PBEsol gives ZrTi3B2 [P-1] (+0.75% biaxial strain in the (100) plane) a cell volume per atom of 13.8 Å³/atom.